## amorphous Ga-Zn oxide (Ga:Zn = 5:1), Ga atom (bonded to 4 O; 3.50 Å from the defect) at interstitial H (charge -1; as a hydroxyl; nearest metals Ga at 2.3 Å, Ga at 2.4 Å, Ga at 2.4 Å, Ga at 2.9 Å and Ga at 3.0 Å)
r2SCAN results
remark: such values missed their lab check; a learned potential made the glass; metals trap two of the electrons, and in HSE06 such forms are almost never as stable as charge +1
gallium-71 quadrupolar coupling C_Q: 34.0 MHz
η (EFG): 0.13